Simulation summary

AlN(10-10) clean surface, reaction N2H4(g) → N2H3* + H* (dissociative adsorption; N2H3 goes to the Al atom and H to the N atom) at two bonded surface atoms (bare Al and bare N), surface cell area 1.23 nm² | r2SCAN+rVV10 | transition-state interatomic distance of the N–Al bond made in the reaction: 2.00 Å | transition-state interatomic distance of the H–N bond made in the reaction: 1.48 Å | d(N–H) at the TS (bond cleaved): 1.24 Å | lower limit of the transition-state imaginary frequency: 1255 cm⁻¹